- SrTlO6I in P312: HSEsol calculated direct gap E_g,dir 3.320 eV
- NbW₃Se₇Te in P3m1, ε_[11̄00] = -1.5%, uniaxial: r²SCAN+D3(BJ) average lateral strain 0.342 %